First-principles data

a free-standing (101) film of 6 cation layers cut from tetragonal (P42/nmc) Hf0.5Zr0.5O2 (indexed on a 3.6 × 3.6 × 5.2 Å cell, Hf and Zr in alternate planes, bare, doped with 2 Ga for Hf and 1 O vacancy per 45 Å² cell, dopants in the middle layers) was studied in LDA on r2SCAN+rVV10 geometries (remark: not checked against measurements; the doped film is only metastable), where its solution energy (taking up β-Ga2O3 and giving off monoclinic HfO2) equals 0.797 eV per Ga and its magnitude of the change on doping in the vacuum-level step equals 0.06 eV. Within r2SCAN on r2SCAN+rVV10 geometries, an M-phase (P21/c) ZrO2 (001) film with 6 layers of metal ions and vacuum on both sides (2×1 in-plane supercell, bare slab, 2 Ga replacing Zr plus 1 O vacancy in a 54 Å² cell, dopants in the film's middle layers) (remark: not checked against measurements; the doped film is only metastable) is found to have a solution energy (taking up β-Ga2O3 and giving off monoclinic ZrO2) of 0.929 eV per Ga and a magnitude of the change on doping in the vacuum-level step of 0.06 eV.